Calculated properties

Q: What does r²SCAN+rVV10 give for the Fe-Co-Pt-Ni compound Fe2Co3PtNi2 in Pmm2?
A: The volume per atom is 11.6 Å³ per atom.

Q: What does GGA-PBEsol give for ZnCdMnNbO6 in P1 (spins ferromagnetic)?
A: The volume per atom is 11.2 Å³ per atom.